{"formula": "CsInCl₂", "sg": "R3̄m", "case": "on the lattice of CsInBr2", "xc": "WC", "theoretical electronic band gap [eV]": 2.99}
{"formula": "HfV₃Si₂C₆", "sg": "P3m1", "xc": "PBEsol", "remark": "without LO-TO splitting", "ω_max(Γ) [1/cm]": 757}